According to r²SCAN, cobalt-zirconium-boron-phosphorus amorphous alloy (55 at.% Co, 15 at.% Zr, 5 at.% B and 25 at.% P) (remark: a learned potential made the glass) has a constant-volume specific heat (harmonic approximation, 100 K) of 0.217 J g⁻¹ K⁻¹, a constant-volume specific heat (harmonic approximation, 150 K) of 0.303 J g⁻¹ K⁻¹, a constant-volume specific heat (harmonic approximation, 200 K) of 0.354 J g⁻¹ K⁻¹, a constant-volume specific heat (harmonic approximation, 250 K) of 0.385 J g⁻¹ K⁻¹, a constant-volume specific heat (harmonic approximation, 300 K) of 0.404 J g⁻¹ K⁻¹ and a constant-volume specific heat (harmonic approximation, 400 K) of 0.426 J g⁻¹ K⁻¹.

At the r2SCAN+rVV10 level, amorphous Ge48Sn13Te23Se16 (remark: a learned potential made the glass) shows a constant-volume specific heat (harmonic approximation, 500 K) of 0.266 J g⁻¹ K⁻¹ and a constant-volume specific heat (harmonic approximation, 600 K) of 0.268 J g⁻¹ K⁻¹.

At the r2SCAN+rVV10 level, amorphous antimony-sulfur (44 at.% Sb and 56 at.% S) (remark: a learned potential made the glass) shows a constant-volume specific heat (harmonic approximation, 100 K) of 0.222 J g⁻¹ K⁻¹, a constant-volume specific heat (harmonic approximation, 150 K) of 0.273 J g⁻¹ K⁻¹, a constant-volume specific heat (harmonic approximation, 200 K) of 0.301 J g⁻¹ K⁻¹, a constant-volume specific heat (harmonic approximation, 250 K) of 0.316 J g⁻¹ K⁻¹, a constant-volume specific heat (harmonic approximation, 300 K) of 0.325 J g⁻¹ K⁻¹ and a constant-volume specific heat (harmonic approximation, 400 K) of 0.335 J g⁻¹ K⁻¹.

According to r2SCAN+rVV10, a-Hf-Zr-Sc-O (cation ratio Hf:Zr:Sc = 45:37:18) (remark: a learned potential made the glass) has a constant-volume specific heat (harmonic approximation, 500 K) of 0.425 J g⁻¹ K⁻¹ and a constant-volume specific heat (harmonic approximation, 600 K) of 0.439 J g⁻¹ K⁻¹.